First-principles data

Calculations on GeSi2N4 in P21/m with HSE06@PBE yield a calculated VBM–CBM gap of 5.2 eV.
With PBEsol, we obtain for Ba2TiSnO6 in P4/mmm a calculated VBM–CBM gap of 1.7 eV.